Simulation summary

At the DFT-PBE level, Ti3Nb4Sn [Im-3m] shows an energy of formation of 0.0 eV per atom.
According to r2SCAN+D3, N2S5O4I4 [C2] has an energy of formation of -0.1 eV per atom.
At the DFT-PBE level, Os2Re2P [P63/mmc] shows an energy of formation of 0.0 eV per atom.
According to DFT-r2SCAN, SnPt5Si [P4/mmm] has an energy of formation of -0.6 eV per atom.
At the r2SCAN+rVV10 level, HfZr2I6 [P21/m] shows an energy of formation of -1.0 eV per atom.
According to DFT-r2SCAN, BeMg2Se3 [Cmc21] has an energy of formation of -1.3 eV per atom.
According to DFT-r2SCAN, AlLiS2 [P3221] has an energy of formation of -1.4 eV per atom.
According to DFT-HSE06, CaHfP2O8 [C2/m] has an energy of formation of -2.9 eV per atom.
According to DFT-r2SCAN, InCd2Zr4 [Cmmm] has an energy of formation of -0.2 eV per atom.
According to DFT-r2SCAN, Pb2Rh3Rb [P6/mmm] has an energy of formation of 0.0 eV per atom.
At the r2SCAN+rVV10 level, HBO2 [Pna21] shows an energy of formation of -2.0 eV per atom. In the lab, (HBO2)3 (orthorhombic, Pnma) shows a formation enthalpy of -2368 kJ/mol, or -2.045 eV/atom.
At the r2SCAN+U level, Mn5Na2I12 [P2/m] shows an energy of formation of -1.0 eV per atom.
According to r2SCAN+rVV10, HgCsF [P4/nmm] has an energy of formation of -1.9 eV per atom.
According to DFT-PBE, PbF3 [R-3] has an energy of formation of -2.1 eV per atom.
According to DFT-r2SCAN, PdCe2N2H2 [I4/mmm] has an energy of formation of -1.1 eV per atom.
At the DFT-r2SCAN level, Ba3Au [P3112] shows an energy of formation of -0.4 eV per atom.
At the DFT-r2SCAN level, Co2LaB2C [I4/mmm] shows an energy of formation of -0.3 eV per atom.
At the r2SCAN+U level, Sc2Mn4Ca3O11 [C2/m] shows an energy of formation of -2.9 eV per atom.
According to DFT-r2SCAN, Li2AuGe [F-43m] has an energy of formation of -0.5 eV per atom.
At the DFT-r2SCAN level, BiSmBa [I4/mmm] shows an energy of formation of -0.9 eV per atom.
According to DFT-r2SCAN, SrKTe4 [P4/nbm] has an energy of formation of -1.0 eV per atom.
At the DFT-r2SCAN level, IrScBa2O6 [Fm-3m] shows an energy of formation of -2.7 eV per atom.
According to r2SCAN+rVV10, Rb2GeAs2 [Ibam] has an energy of formation of -0.5 eV per atom.
At the r2SCAN+U level, Fe4Bi3AcO12 [Pm] shows an energy of formation of -1.8 eV per atom.